Formula & Symmetry & Method & Remark & Enthalpy of formation [eV per atom] \\
\hline
NbIr4Al5 & P4/mmm & rev-vdW-DF2 & doubtful: it includes the strain energy of another functional's geometry & -0.75 \\
tetragonal Nb₃B₂ & P4/mbm, tetragonal & DFT (LDA) & doubtful: it includes the strain energy of another functional's geometry & -0.68 \\